Q: What does r²SCAN give for InSb (F-43m) with Zn replacing 3.12% of the In atoms (4.5×10²⁰ cm⁻³) (neutral impurity centers of point symmetry -43m, periodically repeated, lattice vectors from the r2SCAN+rVV10 pristine crystal) (remark: not checked against measurements)?
A: The mean radius R1 of the first coordination shell of Zn is 2.652 Å, the displacement of the Zn atom from its ideal lattice site is 0.00 Å and the mean NN distance dNN of the replaced atom (undoped host) is 2.824 Å.